DFT results

film of MgCl2(0001) (P-3m1) on AlGaAs2(100) (P-4m2) [zincblende (110)]; r²SCAN+rVV10; work of separation: 0.154 J m-2; shortest film–substrate distance: 3.48 angstrom; interface dipole Δ: -0.0765 eV
film of SbI3(0001) (R-3) on MgBr2(0001) (P-3m1); r²SCAN+rVV10; work of separation: 0.164 J m-2; shortest film–substrate distance: 3.79 angstrom; interface dipole Δ: 0.0855 eV
film of CaF2(110) (Fm-3m) on CaSnO3(01-12) (R-3); r²SCAN+rVV10; work of separation: 1.12 J m-2; shortest film–substrate distance: 2.05 angstrom; interface dipole Δ: -0.844 eV
film of GeS(001) (Pnma) on InSe(0001) (P-6m2); r²SCAN+rVV10; work of separation: 0.193 J m-2; shortest film–substrate distance: 3.33 angstrom; interface dipole Δ: 0.0535 eV
film of V3B4(001) (Immm) on SnO2(110) (P4_2/mnm); r²SCAN+rVV10 (remark: this method failed a lab check: work of separation); work of separation: 3.07 J m-2
film of LiF(100) (Fm-3m) on Cs2HgO2(001) (I4/mmm), coincidence cell 2; r²SCAN+rVV10; work of separation: 0.192 J m-2; shortest film–substrate distance: 3.10 angstrom; interface dipole Δ: 0.449 eV
film of CaF2(110) (Fm-3m) on LaGaO3(001) (Pnma); r²SCAN+rVV10; work of separation: 1.13 J m-2; shortest film–substrate distance: 2.10 angstrom; interface dipole Δ: -2.17 eV
Cu(111) bonded to N-terminated Ta2N(11−21); r²SCAN+rVV10; work of separation: 2.27 J m-2; metal–substrate work of adhesion W_a (not exceeding 2σ_metal): 2.27 J m-2; Young contact angle θ_Y: 77.0 degrees; equilibrium interfacial distance d_0: 1.51 angstrom
Pm-3m SrTiO3(100) on Pnma CaTiO3(010); r²SCAN+rVV10; work of separation: 2.91 J m-2; shortest film–substrate distance: 1.93 angstrom; interface dipole Δ: 2.37 eV
film of YOF(0001) (R-3m) on CeO2(111) (Fm-3m); r²SCAN+rVV10; work of separation: 1.53 J m-2; shortest film–substrate distance: 2.38 angstrom; interface dipole Δ: 0.488 eV
film of MgO(100) (Fm-3m) on ZnSb(001) (Pbca); r²SCAN+rVV10; work of separation: 0.297 J m-2; shortest film–substrate distance: 3.12 angstrom; interface dipole Δ: -0.290 eV
film of CaO(100) (Fm-3m) on LaAlO3(100) (Pm-3m); r²SCAN+rVV10; work of separation: 1.23 J m-2; shortest film–substrate distance: 1.87 angstrom; interface dipole Δ: -1.31 eV